Simulation summary

| Compound | System | Theory | Remark | Result |
|---|---|---|---|---|
| otherwise H-passivated Si(001)-2×1 surface | reaction SiH3Cl(g) → SiH3* + Cl* (dissociative adsorption) at neighbouring atoms of two dimers in one row (bare Si and bare Si), 2.36 nm² cell | ωB97M-V//r²SCAN+rVV10 | not checked against measurements | pre-reaction adsorption energy, negative when bound -0.39 eV; energy of reaction, from isolated reactants to product -2.88 eV |
| clean Si(001)-2×1 | reaction BH3(g) → BH2* + H* (dissociative adsorption; BH2 goes to the Ge atom and H to the Si atom) at the two atoms of one dimer (bare Si and bare Ge), 2.36 nm² cell | rev-vdW-DF2//r²SCAN+rVV10 | not checked against measurements | pre-reaction adsorption energy, negative when bound -1.58 eV |